Calculated properties

Fe2OBr4 (space group C2/m) by r²SCAN+U+rVV10 → E_form -0.8 eV per atom
Pb2CoTaO6 (space group I4mm) by r2SCAN → E_form -1.9 eV per atom
Ti2Ga (space group P63/mmc) by r2SCAN → E_form -0.3 eV per atom
Sc2BPS6 (space group P-3) by r²SCAN+rVV10 → E_form -1.3 eV per atom